Calculated properties

- monoclinic Tl₃CdPu₂S₆ (space group C2/m): hybrid DFT (HSE06) computed minimum direct energy gap 0.42 eV
- trigonal Ag₂Te (space group P3̄m1): hybrid DFT (HSE06) computed minimum direct energy gap 0.49 eV, bandgap calculated with spin–orbit coupling (SOC) 0.29 eV, computed lowest direct energy gap with spin–orbit effects 0.29 eV [measured: Ag2Te (P21/c): band gap 0.02 eV]
- C24H10N2Na2O18Zn4 (space group C2/m): hybrid DFT (HSE06) computed minimum direct energy gap 4.44 eV, bandgap calculated with spin–orbit coupling (SOC) 4.38 eV
- double perovskite LiLa₂TaO₆: hybrid DFT (HSE06) computed minimum direct energy gap 5.64 eV, bandgap calculated with spin–orbit coupling (SOC) 5.62 eV, computed lowest direct energy gap with spin–orbit effects 5.62 eV
- cubic YIrZn₄ (space group F4̄3m): hybrid DFT (HSE06) computed minimum direct energy gap 1.24 eV, bandgap calculated with spin–orbit coupling (SOC) 1.04 eV, computed lowest direct energy gap with spin–orbit effects 1.22 eV
- LiSrAlF₆ (LiSAF): hybrid DFT (HSE06) computed minimum direct energy gap 9.79 eV, bandgap calculated with spin–orbit coupling (SOC) 9.75 eV [measured: optical gap 10.4 eV (optical absorption edge)]
- monoclinic RbSrNbS₄ (space group P2₁/m): hybrid DFT (HSE06) computed minimum direct energy gap 3.07 eV, bandgap calculated with spin–orbit coupling (SOC) 3.06 eV
- Sc2Se3 (space group C2/m): GW (G0W0 from r²SCAN) computed minimum direct energy gap 2.59 eV, quasi-particle pole strength at the valence band top 0.76, Z_CBM 0.74, bandgap calculated with spin–orbit coupling (SOC) 1.81 eV, computed lowest direct energy gap with spin–orbit effects 2.57 eV [measured: Sc2Se3 (Fddd): band gap 2.13 eV]
- tetragonal PuHO (space group P4/nmm): hybrid DFT (HSE06) computed minimum direct energy gap 2.24 eV
- rhombohedral Ag₃AmS₃ (space group R3̄): hybrid DFT (HSE06) computed minimum direct energy gap 0.77 eV
- triclinic Ti₆CBr₁₂ (space group P1̄): hybrid DFT (HSE06) computed minimum direct energy gap 1.75 eV
- monoclinic NaUI₄ (space group C2/m): hybrid DFT (HSE06) computed minimum direct energy gap 1.88 eV
- trigonal RbBiCoF₆ (space group P3): hybrid DFT (HSE06) computed minimum direct energy gap 4.96 eV, bandgap calculated with spin–orbit coupling (SOC) 4.47 eV
- monoclinic K₅IrO₆ (space group C2/m): hybrid DFT (HSE06) computed minimum direct energy gap 1.39 eV
- tetragonal Ba₂YCu₃O₆: hybrid DFT (HSE06) computed minimum direct energy gap 2.96 eV
- monoclinic Li₅RhO₄ (space group P2/m): DFT (r2SCAN) computed minimum direct energy gap 1.84 eV
- monoclinic Cd(H₂PO₄)₂·2H₂O (space group P2₁/c): r²SCAN+rVV10 computed minimum direct energy gap 5.13 eV
- triclinic C₁₂H₁₄N₂O₄SZn (space group P1̄): hybrid DFT (HSE06) computed minimum direct energy gap 3.34 eV, bandgap calculated with spin–orbit coupling (SOC) 3.34 eV
- BaCu6Ge2S8 (space group Pbcm): hybrid DFT (HSE06) computed minimum direct energy gap 2.09 eV, bandgap calculated with spin–orbit coupling (SOC) 2.07 eV
- orthorhombic Cs₂PbCl₃F (space group Immm): hybrid DFT (HSE06) computed minimum direct energy gap 3.72 eV, bandgap calculated with spin–orbit coupling (SOC) 2.88 eV, computed lowest direct energy gap with spin–orbit effects 2.88 eV
- K2AgMnBr5 (space group Cmc21): r²SCAN+U+rVV10 computed minimum direct energy gap 3.25 eV
- tetragonal NaCa₂SbO (space group P4/mmm): DFT (r2SCAN) computed minimum direct energy gap 1.04 eV, bandgap calculated with spin–orbit coupling (SOC) 0.88 eV
- C-type RhP3O9 (space group Cc): hybrid DFT (HSE06) computed minimum direct energy gap 4.09 eV, bandgap calculated with spin–orbit coupling (SOC) 4.07 eV
- orthorhombic KPaUO₆ (space group Imma): DFT (r2SCAN) computed minimum direct energy gap 2.27 eV, bandgap calculated with spin–orbit coupling (SOC) 1.89 eV
- BaVF6 (space group P-1): GW (G0W0 from r²SCAN) computed minimum direct energy gap 3.91 eV, bandgap calculated with spin–orbit coupling (SOC) 3.84 eV, separation of the spin-resolved valence band edges E_v↑ and E_v↓ 3.32 eV, magnitude of the conduction-band-edge exchange splitting 0.62 eV, quasi-particle pole strength at the valence band top 0.73, Z_CBM 0.72
- tetragonal Na₂CaFeO₄ (space group I4̄): hybrid DFT (HSE06) computed minimum direct energy gap 3.14 eV
- tetragonal LaAu₂O₄ (space group I4₁/a): hybrid DFT (HSE06) computed minimum direct energy gap 1.91 eV, bandgap calculated with spin–orbit coupling (SOC) 1.80 eV
- triclinic C₂₆H₂₂N₂O₁₀S₂ (space group P1̄): hybrid DFT (HSE06) computed minimum direct energy gap 3.37 eV, bandgap calculated with spin–orbit coupling (SOC) 3.32 eV
- Ca6PN2I3 (space group C2/m): hybrid DFT (HSE06) computed minimum direct energy gap 2.98 eV, bandgap calculated with spin–orbit coupling (SOC) 2.93 eV, computed lowest direct energy gap with spin–orbit effects 2.97 eV
- monoclinic PbTcCl₆ (space group C2/m): hybrid DFT (HSE06) computed minimum direct energy gap 2.89 eV
- orthorhombic Ag₂ZnF₄ (space group Pbam): hybrid DFT (HSE06) computed minimum direct energy gap 2.81 eV, bandgap calculated with spin–orbit coupling (SOC) 2.56 eV
- trigonal Ac₃Al₅SnO₁₄ (space group P321): hybrid DFT (HSE06) computed minimum direct energy gap 5.61 eV, bandgap calculated with spin–orbit coupling (SOC) 5.49 eV, computed lowest direct energy gap with spin–orbit effects 5.60 eV